reaction of HF2⁻ with Si(CH2OH)(OH)2-OSiH3 in water that breaks the Si-O bond (cluster model of a low-k film or silane monolayer), plus 3 explicit H2O, etchant conc. 1 M, proceeding associatively | ωB97M-V/C-PCM//B3LYP-D4 (remark: this method missed its lab check) | Gibbs free energy of the reactant complex relative to the separated reactants at 25 °C 8.3 kJ/mol | first transition-state free energy referenced to the reactants at infinite separation (silicon–fluorine bond formation, 25 °C) 36.8 kJ/mol | free energy of the adduct intermediate relative to the isolated reactants at 25 °C 23.4 kJ/mol | free-energy change from the separated reactants to the second transition state (Si–O bond scission accompanied by hydrogen transfer) at 25 °C 40.0 kJ/mol | ΔG of the product complex vs. separated reactants (25 °C) 16.4 kJ/mol
aqueous YF2(H2O)-OY(OH)2(H2O) + HF + H3O⁺ reaction (Y–O cleavage, Y2O3 cluster model), 3 extra explicit H2O, [preassociated etchant] = 1 M, via initial coordination of the entering group to the metal | ωB97M-V/SMD//B3LYP-D4 (remark: this method missed its lab check; includes the metal's uptake of water; the metal may hold too few waters; forms with a further bridge, which can be much lower, were left out) | Gibbs free energy of the reactant complex relative to the separated reactants at 25 °C -204.1 kJ/mol | first transition-state free energy referenced to the reactants at infinite separation (yttrium–fluorine bond formation, 25 °C) -182.5 kJ/mol | ΔG of the product complex vs. separated reactants (25 °C) -209.4 kJ/mol
the aqueous cleavage of the Si-O bond of SiF3-OSi(OH)3 (a cluster model of SiO2) by OH⁻, no further explicit waters, etchant at 1 mol/L, associative path | ωB97M-V/SMD//B3LYP-D4 (remark: this method missed its lab check; with so few waters the separated reactants lie too high, so the etchant seems too reactive) | Gibbs free energy of the reactant complex relative to the separated reactants at 25 °C -63.6 kJ/mol | Gibbs free energy difference ΔG at 25 °C of transition state 1 (Si-O formation accompanied by H transfer) with respect to the sum of the isolated reactants -57.8 kJ/mol | free energy of the adduct intermediate relative to the isolated reactants at 25 °C -135.0 kJ/mol | free-energy change from the separated reactants to the second transition state (Si–O bond scission accompanied by hydrogen transfer) at 25 °C -48.3 kJ/mol | ΔG of the product complex vs. separated reactants (25 °C) -93.8 kJ/mol
Zn-O bond-breaking step in the etching of In, Ga, Zn or Sn oxide (e.g. IGZO or ITO, modeled by the Zn(OH)(H2O)2-OGa(OH)2(H2O) cluster) by aqueous HF2⁻, pathway with the entering group first bound to the metal, at 1 M etchant with 3 more explicit waters | LC-ωPBE-D3(BJ)/SMD//B3LYP-D4 (remark: this method missed its lab check; includes the metal's uptake of water; the metal may hold too few waters; forms with a further bridge, which can be much lower, were left out) | Gibbs free energy of the reactant complex relative to the separated reactants at 25 °C -10.1 kJ/mol | ΔG for forming the first intermediate, with the bond unbroken and a new non-water ligand on the metal, from the separate reactants at 25 °C -18.5 kJ/mol | Gibbs free energy of TS2 (Zn–F bond formation) relative to the separated reactants at 25 °C -2.8 kJ/mol | second-intermediate free energy referenced to the free reactants (bond not yet broken, entering group other than water bonded to the metal, 25 °C) -20.2 kJ/mol
wet-etch step hydrolysing the Si-H bond of Si(GeH3)3-H (SiGe cluster model) with acid H3O⁺ in water, 3 extra explicit H2O, [etchant] = 1 M, direct route, no adduct | PBE0-D3(BJ)/SMD//B3LYP-D4 (remark: this method missed its lab check; probably too high, as the hydronium must stay beside the bond) | Gibbs free energy of the reactant complex relative to the separated reactants at 25 °C 31.1 kJ/mol | ΔG‡ vs. separated reactants (Si–O formation, Si–H cleavage, 3 H transfers, 25 °C) 134.5 kJ/mol | ΔG of the product complex vs. separated reactants (25 °C) 5.2 kJ/mol
the aqueous cleavage of the Si-O bond of Si(NH2)(OH)2-OSiH3 (a cluster model of silicon oxynitride) by HF with HCl, 3 further explicit waters, etchant at 1 mol/L, its parts already together, associative path | ωB97M-V/C-PCM//B3LYP-D4 (remark: this method missed its lab check) | Gibbs free energy of the reactant complex relative to the separated reactants at 25 °C -35.7 kJ/mol | first transition-state free energy referenced to the reactants at infinite separation (silicon–fluorine bond formation, 25 °C) -17.4 kJ/mol | Gibbs free energy of the first intermediate (adduct) relative to the separated reactants at 25 °C -53.6 kJ/mol | Gibbs energy ΔG of transition state 2 (transfer of hydrogen) relative to the infinitely separated reactants at 25 °C -30.3 kJ/mol | G(INT2, adduct) − G(separated reactants) at 25 °C -27.5 kJ/mol | free energy of the third transition state (Si-O bond breaking) with respect to the isolated reactants at 25 °C -22.5 kJ/mol
the aqueous cleavage of the Si-H bond of SiH(GeH3)2-H (a cluster model of SiGe) by OH⁻ with N(CH3)4⁺, 3 further explicit waters, etchant at 1 mol/L, its parts already together, associative path | ωB97M-V/SMD//B3LYP-D4 (remark: this method missed its lab check) | Gibbs free energy of the reactant complex relative to the separated reactants at 25 °C 25.0 kJ/mol | first transition-state free energy referenced to the reactants at infinite separation (silicon–oxygen bond formation, 25 °C) 46.0 kJ/mol | Gibbs free energy of the first intermediate (adduct) relative to the separated reactants at 25 °C 16.8 kJ/mol | Gibbs free energy of the second intermediate (bond cleaved, new group on the central atom) relative to the separated reactants at 25 °C 51.8 kJ/mol | ΔG of the product complex vs. separated reactants (25 °C) -58.4 kJ/mol
Ge–Si bond-breaking reaction in the etching of SiGe by aqueous OH⁻ with N(CH3)4⁺, modeled by the Ge(SiH3)3-SiH3 cluster, 3 additional explicit water molecules, 1 M preassociated etchant, direct pathway without adduct formation | r2SCAN-D4/SMD//B3LYP-D4 (remark: this method missed its lab check) | Gibbs free energy of the reactant complex relative to the separated reactants at 25 °C 30.8 kJ/mol | G(intermediate) − G(separated reactants) at 25 °C (bond broken, new group on the center) 119.9 kJ/mol | Gibbs energy ΔG of transition state 2 (transfer of hydrogen) relative to the infinitely separated reactants at 25 °C 117.2 kJ/mol | ΔG of the product complex vs. separated reactants (25 °C) 35.9 kJ/mol
the aqueous cleavage of the Si-O bond of Si(OH)2-O in the ring Si(OH)2O(SiH2O) (a cluster model of strained SiO2) by HF with HCl, 3 further explicit waters, etchant at 1 mol/L, its parts already together, associative path | PBE0-D3(BJ)/SMD//B3LYP-D4 (remark: this method missed its lab check) | Gibbs free energy of the reactant complex relative to the separated reactants at 25 °C 10.0 kJ/mol | first transition-state free energy referenced to the reactants at infinite separation (silicon–fluorine bond formation, 25 °C) 29.3 kJ/mol | ΔG of the product complex vs. separated reactants (25 °C) -106.9 kJ/mol
cleavage of the Sn–O bond of the tin silicate cluster model SnF3-OSi(OH)3 by OH⁻ in water, hydrolysis reaction, 3 additional explicit waters, etchant concentration 1 mol/L | ωB97M-V/SMD//B3LYP-D4 (remark: this method missed its lab check; includes the metal's uptake of water; the metal may hold too few waters; forms with a further bridge, which can be much lower, were left out) | Gibbs free energy of the reactant complex relative to the separated reactants at 25 °C -206.0 kJ/mol | free energy change from the separate reactants to the Sn-O bond-breaking transition state at 25 °C -152.9 kJ/mol | ΔG of the product complex vs. separated reactants (25 °C) -193.1 kJ/mol
reaction in which OH⁻ cleaves the Ta–N bond of TaO(OH)2-NHTaO(OH)2, a model fragment of an oxidised tantalum nitride surface, in an aqueous medium, hydrolysis reaction, 3 additional explicit waters, etchant concentration 1 mol/L | r2SCAN-D4/SMD//B3LYP-D4 (remark: this method missed its lab check; includes the metal's uptake of water; the metal may hold too few waters; forms with a further bridge, which can be much lower, were left out) | Gibbs free energy of the reactant complex relative to the separated reactants at 25 °C -166.2 kJ/mol | free energy change from the separate reactants to the Ta-N bond-breaking transition state at 25 °C -128.6 kJ/mol | ΔG of the product complex vs. separated reactants (25 °C) -207.7 kJ/mol
oxidation of the Si–Ge bond in Si(GeH3)3-GeH3 (a cluster model of SiGe) by aqueous H2O2 in the presence of F⁻, +3 explicit H2O, [preassociated etchant] = 1 M, stepwise oxidation | r2SCAN-D4/SMD//B3LYP-D4 (remark: this method missed its lab check) | Gibbs free energy of the reactant complex relative to the separated reactants at 25 °C 23.6 kJ/mol | Gibbs energy change at 25 °C on going from the separated reactants to transition state 1 (Si-O formation accompanied by 2 H transfers) 78.9 kJ/mol | free energy of the adduct intermediate relative to the isolated reactants at 25 °C 70.7 kJ/mol | Gibbs free energy of TS2 (Ge–O bond formation, Si–Ge and O–O bond cleavage, H transfer) relative to the separated reactants at 25 °C 73.5 kJ/mol | ΔG of the product complex vs. separated reactants (25 °C) -373.1 kJ/mol